formula	space group	method	ΔE_f [eV per atom]	measured
Al₂Pd₃Sr	P6/mmm	r2SCAN meta-GGA	-0.86	-
Fr2Li3I5	C2/m	r2SCAN+rVV10	-1.51	-
MnAgTl₂Cl₆	I4/m	r2SCAN+U+rVV10	-1.15	-
Ir₂ThSi₂	P4/nmm	r2SCAN meta-GGA	-1.16	-
Pt₆RuFe	C2/m	r2SCAN meta-GGA	-0.12	-
WInNaF₆	P3̄1c	r2SCAN+U	-2.58	-
Bi₂GaRb₂Cs	Ibam	r2SCAN+rVV10	-0.43	-
Cu₅Zr₃	P4/mmm	r2SCAN meta-GGA	-0.12	-
C₂₆H₂₂Cu₃N₈O₁₀	P1̄	r2SCAN+rVV10	-0.28	-
Cu2MnSiTe4	I-42m	r2SCAN+rVV10	-0.20	-
PtNiFe	C2	r2SCAN meta-GGA	-0.22	-
La4IrAsSe2	P2/m	r2SCAN+rVV10	-1.77	-
PdZn3	I4/mmm	r2SCAN meta-GGA	-0.38	-
CuAc₄O₇	C2/m	r2SCAN meta-GGA	-3.15	-
InCuTe₂	Pmn2₁	r2SCAN+rVV10	-0.28	InCuTe2 (I-42d): formation enthalpy = -107.1 kJ/mol, or -0.2775 eV/atom
NiAs-type MnSe	-	r2SCAN meta-GGA	-0.93	MnSe (Fm-3m): formation enthalpy = -154.9 kJ/mol, or -0.8027 eV/atom
Pt₆CoV	P4/mmm	r2SCAN meta-GGA	-0.35	-
BiPtSr	I4₁md	r2SCAN+rVV10	-0.82	-
YAg3Ti4O12	Im-3	r2SCAN meta-GGA	-2.50	-
Cu₂C₄N₂H₃SCl	P1̄	r2SCAN+rVV10	-0.09	-
IrRu₂W	Amm2	r2SCAN meta-GGA	-0.23	-
Sc2NiAg	P4/mmm	r2SCAN meta-GGA	-0.36	-
CaMnO2Br	C2/m	r2SCAN+U	-2.40	-
Cs3Au3Bi2	R-3m	r2SCAN+rVV10	-0.45	-